compound & symmetry & case & method & remark & energy of formation [eV] \\
\hline
TaW3S2Se6 & P-6m2 & neutral S antisite on the Se site (site 2 of 3), 48-atom supercell, referenced to the pure elements & optPBE-vdW & doubtful: it includes the strain energy of another functional's geometry & -0.65 \\
Al2O3 & P63/mmc & neutral Al vacancy (6-fold site), 40-atom cell, Al-rich & DFT (LDA) & doubtful: it includes the strain energy of another functional's geometry & 12.12 \\
CsLiHgSe2 & C2/m & neutral native Cs interstitial, 30-atom supercell, referenced to the pure elements & r2SCAN+D3(BJ)-ATM & - & 1.76 \\
La2Ag3InAl4 & P-4m2 & neutral Ag-site vacancy (5-fold site), 30-atom supercell, referenced to the pure elements & hybrid DFT (HSE06) & doubtful: it includes the strain energy of another functional's geometry & 0.71 \\
Sn2Si5CGe6 & P1 & neutral C antisite on the Ge site (site 5 of 6), 28-atom supercell, referenced to the pure elements & DFT (r2SCAN) & - & 1.93 \\
YSc4AlN6 & Cm & neutral Y antisite on the Sc site (site 2 of 4), 24-atom supercell, referenced to the pure elements & optB86b-vdW & doubtful: it includes the strain energy of another functional's geometry & 0.95 \\
InCr3VTe8 & R3m & neutral Te vacancy (next to 2 Cr, 1 In and 1 V), 26-atom cell, from the pure elements & DFT-PBEsol & - & 1.54 \\
CsRbPdS2 & Imm2 & neutral interstitial Li, 35-atom supercell, referenced to the pure elements & DFT-PBEsol & - & 0.51 \\
Al4Ti3C6 & R-3m & neutral C-site vacancy (next to 3 Al and 3 Ti), 52-atom supercell, referenced to the pure elements & hybrid DFT (HSE06) & doubtful: it includes the strain energy of another functional's geometry & 0.61 \\
InGa3Se4 & Pmm2 & neutral Se-site vacancy (site 1 of 4), 32-atom supercell, referenced to the pure elements & DFT (LDA) & doubtful: it includes the strain energy of another functional's geometry & 3.15 \\
Mg2HfSnO6 & R3 & neutral Hf-on-Sn antisite, 40-atom cell, from the pure elements & r2SCAN+D3(BJ)-ATM & - & -5.60 \\
ZrCu4Zn & F-43m & neutral Zr-site vacancy, 24-atom supercell, referenced to the pure elements & DFT-PBEsol & - & 2.79 \\
ZrTi3Fe4 & P4/mmm & neutral Ti-on-Zr antisite, 32-atom cell, from the pure elements & MACE-MPA-0 (machine-learned potential) & - & -0.68 \\
Ta4Ga2N & Pbam & neutral N-site vacancy, 28-atom supercell, referenced to the pure elements & r2SCAN+SOC & doubtful: it includes the strain energy of another functional's geometry & 3.77 \\
NaFeAlH6 & P312 & neutral interstitial F, 72-atom supercell, referenced to the pure elements & r2SCAN+rVV10 & - & -3.30 \\
ScCu6O8 & Fm-3m & neutral Cu-site vacancy, 30-atom supercell, referenced to the pure elements & MACE-MPA-0 (machine-learned potential) & - & 1.75 \\
In7P2Sb5 & P1 & neutral In-site vacancy (site 2 of 7), 28-atom supercell, referenced to the pure elements & DFT-PBEsol & - & 2.41 \\
La2Pt3AgSi4 & P-4m2 & neutral Si-site vacancy (site 1 of 3), 40-atom supercell, referenced to the pure elements & DFT-PBEsol & - & 2.19 \\
NiIn5 & I4/mcm & neutral In-site vacancy (10-fold site), 24-atom host supercell, In-rich regime & hybrid DFT (HSE06) & doubtful: it includes the strain energy of another functional's geometry & 0.43 \\
In2Ga2P3As & Amm2 & neutral P-site vacancy (site 2 of 2), 32-atom supercell, referenced to the pure elements & DFT-PBEsol & - & 2.37 \\
SnSSe & P63mc & neutral Se vacancy, 24-atom cell, from the pure elements & PET-MAD-S 1.6+D3(BJ) (machine-learned potential) & - & 1.72 \\
Sc2TeSe & R-3m & neutral native Te interstitial, 28-atom supercell, referenced to the pure elements & MS1 & doubtful: it includes the strain energy of another functional's geometry & 3.57 \\
CrNbCN & P4/mmm & neutral interstitial O, 32-atom supercell, referenced to the pure elements & OFR2 & doubtful: it includes the strain energy of another functional's geometry & 2.11 \\
TiPdAl & P6_3/mmc & neutral Al-site vacancy, 36-atom supercell, referenced to the pure elements & DFT (r2SCAN) & - & 2.17 \\
TaWMoSi6 & I4mm & neutral Si-site vacancy (next to 1 Mo, 5 Si and 4 W), 36-atom supercell, referenced to the pure elements & DFT (r2SCAN) & doubtful & 2.93 \\
Ga3B2As5 & Imm2 & neutral As-site vacancy (next to 2 B and 2 Ga), 50-atom supercell, referenced to the pure elements & r2SCAN+rVV10 & doubtful: it includes the strain energy of another functional's geometry & 3.18 \\
Cd2HgZnS4 & P1 & neutral Hg-site vacancy, 32-atom supercell, referenced to the pure elements & r2SCAN+rVV10 & - & 3.16 \\
NiBiAsO5 & P-1 & neutral Bi-site vacancy, 32-atom supercell, referenced to the pure elements & TM & doubtful: it includes the strain energy of another functional's geometry & 5.00 \\
Cu3VSe2Te2 & Cmm2 & neutral V-on-Te antisite, 32-atom cell, from the pure elements & DFT (r2SCAN) & - & 4.27 \\
KThCuS3 & Cmcm & neutral S-site vacancy (5-fold site), 36-atom supercell, referenced to the pure elements & hybrid DFT (HSE06) & doubtful: it includes the strain energy of another functional's geometry & 4.33 \\
WPd6In & P4/mmm & neutral Pd-site vacancy (next to 2 In, 8 Pd and 2 W), 32-atom supercell, referenced to the pure elements & DFT (r2SCAN) & - & 1.82 \\
Y5Au2Sb & I4/mcm & neutral native Y interstitial, 32-atom supercell, referenced to the pure elements & PET-OMAD-S (machine-learned potential) & - & 2.97 \\